PET-OMAD-S (machine-learned potential) run on Ag₃Al₅ (P4/mmm) (remark: without LO-TO splitting) finished: highest optical phonon frequency at Γ = 275 1/cm
DFT (PBE) run on BiNbO₄ (I-4m2) finished: hole effective mass (harmonic mean over directions) = 0.804 m₀
DFT (PBEsol) run on CdS₂Zn (P6₃mc), (10-10) biaxial strain, ε = +1% finished: electron band mass = 0.14 m₀
DFT-LDA run on As₂AuCu₃ (P-4m2) finished: enthalpy of formation = 0.10 eV per atom